Calculated properties

GeSe with an amorphous structure, reaction Ge-Ge + H2 → Ge-H + H-Ge of one molecule with one Ge-Ge bond, breaking one 2.65 Å bond picked to give a low-energy transition state, where the target Ge bonds to 2 Se and 2 Ge and the outgoing Ge to 2 Se and 2 Ge, making angles of 92°, 114° and 116° with the bond being broken by r2SCAN on r2SCAN+rVV10 geometries (remark: not checked against measurements; a learned potential made the glass) => energy of the molecular precursor state relative to the gas-phase molecule plus the empty glass 0.31 eV
a-SiOCN containing 11 at.% H (Si40O40N18C10H14 cell), reaction Si-O + HBr → Si-Br + H-O of one molecule with one Si-O bond, attack on Si bonded to 2 O and 2 C, cleaving one typical 1.64 Å bond to O that bridges 2 Si at 120° by rev-vdW-DF2 on r2SCAN+rVV10 geometries (remark: not checked against measurements; the glass is a bond-switching model) => energy of the molecular precursor state relative to the gas-phase molecule plus the empty glass 1.01 eV
SnO2 with an amorphous structure, reaction Sn-O + H2O → Sn-OH + H-O of one molecule with one Sn-O bond, scissile bond of 1.97 Å chosen to give a low-energy product, attacked Sn center 5-fold coordinated by O, departing O 2-fold by Sn with a bond angle of 142° by r2SCAN on r2SCAN+rVV10 geometries (remark: not checked against measurements; a learned potential made the glass; other bonds change too; the search is unsure in glasses with a metal) => energy of the molecular precursor state relative to the gas-phase molecule plus the empty glass -0.54 eV
La2Si2O7 with an amorphous structure, reaction Si-O + CH3OH → Si-OCH3 + H-O of one molecule with one Si-O bond, at one 1.63 Å bond picked for a low transition state and for a low product, with the attacked Si bonded to 4 O, and the leaving O to 1 Si and 2 La at angles of 100° and 130° to the bond by r2SCAN+rVV10 (remark: not checked against measurements; a learned potential made the glass; other bonds change too; the search is unsure in glasses with a metal; includes a lasting rearrangement of the glass) => energy of the molecular precursor state relative to the gas-phase molecule plus the empty glass -0.29 eV